Simulation summary

gaseous RuO3(NHSi(NH2)3)(OH) | ωB97X-D3(BJ) (remark: a species has a lower, rearranged form) | dipole moment: 3.09 D
InGaZnO4 (P2/m), F on O's site next to interstitial F, with its cations ordered, in its lowest form at each charge | HSE06 hybrid DFT (remark: the supercell may bias an open shell's anisotropy; not checked against measurements) | change in formation energy at a hydrostatic volume change of -1.5% (charge +2, Fermi level at the valence band top): 265 meV | change in formation energy at a hydrostatic volume change of +1.5% (charge +2, Fermi level at the valence band top): -264 meV | change in formation energy at -2% biaxial strain in the (001) plane (charge +2, Fermi level at the valence band top): 265 meV | change in formation energy at +2% biaxial strain in the (001) plane (charge +2, Fermi level at the valence band top): -192 meV | change in formation energy at -1% strain under uniaxial stress along [100] (charge +2, Fermi level at the valence band top): 50 meV | change in formation energy at +1% strain under uniaxial stress along [100] (charge +2, Fermi level at the valence band top): -47 meV
slab of Si(110) whose top-layer atoms are each capped with one H, etch step (*Si)(*SiH)2SiCl + H2O(g) → (*Si)(*SiH)SiCl(OH) + *SiH2 (H2O breaking the Si-Si chain bond), cell area 1.25 nm² | HSE06-D3(BJ)//r2SCAN+rVV10 with a ωB97M-V cluster correction (remark: r2SCAN+rVV10 missed its lab check on barriers) | activation barrier (from the adsorbed state): 2.71 eV | transition-state energy (relative to the separated reactants): 2.53 eV | reverse barrier: 2.06 eV
bare W(110) versus amorphous Si3N4 with 4.3 NH2 and 4.3 NH per nm², initial uptake of MoF6 after the inhibitor 3-hexyne (100 Pa; a layer with a one-molecule gap in each cell wherever it stays), precursor at 10 Pa | transition-state theory on rev-vdW-DF2//r2SCAN+rVV10 (no better than guessing on published processes) (remark: this method missed its lab check on sticking probabilities; first steps on ideal surfaces, not a film's selectivity; one patch of a glass that a learned potential made; the slab has a lower form; this approach missed its lab check on selectivity; uptake on W(110) may be too high) | log10 of the uptake rate on W(110) over that on Si3N4 (250 °C): 2.2 | log10 of the uptake rate on W(110) over that on Si3N4 (400 °C): 2.9 | log10 of the uptake rate on W(110) over that on Si3N4 (550 °C): 3.3